At the r²SCAN level, Ir₂Mg₂Si (space group C2/c) shows a reflectance (450 nm) of 44 %, a reflectance (550 nm) of 43 %, a reflectance (633 nm) of 44 % and a reflectance (650 nm) of 44 %.
At the r²SCAN level, Pd₂IrPa (space group P4/mmm) shows a reflectance (450 nm) of 49 %, a reflectance (550 nm) of 53 %, a reflectance (633 nm) of 53 % and a reflectance (650 nm) of 52 %.
According to r²SCAN, BiPr₂O₂ (space group I4/mmm) has a reflectance (450 nm) of 19 %, a reflectance (550 nm) of 9 %, a reflectance (633 nm) of 53 % and a reflectance (650 nm) of 58 %.
According to r2SCAN+rVV10, SnBaSe₂F (space group P4/nmm) has a reflectance (450 nm) of 30 %, a reflectance (550 nm) of 30 %, a reflectance (633 nm) of 29 % and a reflectance (650 nm) of 28 %.
At the r2SCAN+rVV10 level, Ac3As2Se (space group Immm) shows a reflectance (450 nm) of 26 %, a reflectance (550 nm) of 26 %, a reflectance (633 nm) of 23 % and a reflectance (650 nm) of 22 %.
At the r²SCAN level, In3Ga (space group Fm-3m) shows a reflectance (450 nm) of 93 %, a reflectance (550 nm) of 93 %, a reflectance (633 nm) of 93 % and a reflectance (650 nm) of 93 %.
At the r2SCAN+U level, RhCoBiO₆ (space group P312) shows a reflectance (450 nm) of 20 %, a reflectance (550 nm) of 16 %, a reflectance (633 nm) of 24 % and a reflectance (650 nm) of 27 %.
At the r²SCAN level, B19 RhMo shows a reflectance (450 nm) of 65 %, a reflectance (550 nm) of 62 %, a reflectance (633 nm) of 60 % and a reflectance (650 nm) of 59 %.
According to r²SCAN, Fe₂ZrSc (space group P4/mmm) has a reflectance (450 nm) of 47 %, a reflectance (550 nm) of 48 %, a reflectance (633 nm) of 46 % and a reflectance (650 nm) of 46 %.
At the r²SCAN level, ScAu6Si2 (space group P4/mmm) shows a reflectance (450 nm) of 54 %, a reflectance (550 nm) of 53 %, a reflectance (633 nm) of 57 % and a reflectance (650 nm) of 57 %.
According to r2SCAN+rVV10, Pt₃Y₈AsTe₄ (space group R-3m) has a reflectance (450 nm) of 36 %, a reflectance (550 nm) of 30 %, a reflectance (633 nm) of 21 % and a reflectance (650 nm) of 20 %.
At the r²SCAN level, Ni₉Ta₂Ge (space group P4/mmm) shows a reflectance (450 nm) of 61 %, a reflectance (550 nm) of 58 %, a reflectance (633 nm) of 57 % and a reflectance (650 nm) of 57 %.
At the r2SCAN+rVV10 level, Zr₆PtBr₁₅ (space group Im-3m) shows a reflectance (450 nm) of 27 %, a reflectance (550 nm) of 19 %, a reflectance (633 nm) of 23 % and a reflectance (650 nm) of 25 %.
At the r²SCAN level, Ga₇Cu₅Sc (space group Imm2) shows a reflectance (450 nm) of 68 %, a reflectance (550 nm) of 66 %, a reflectance (633 nm) of 66 % and a reflectance (650 nm) of 65 %.
At the r²SCAN level, TiGeSb (space group P4/nmm) shows a reflectance (450 nm) of 55 %, a reflectance (550 nm) of 54 %, a reflectance (633 nm) of 52 % and a reflectance (650 nm) of 51 %.
At the r²SCAN level, Y5AsS4 (space group Immm) shows a reflectance (450 nm) of 10 %, a reflectance (550 nm) of 42 %, a reflectance (633 nm) of 77 % and a reflectance (650 nm) of 79 %.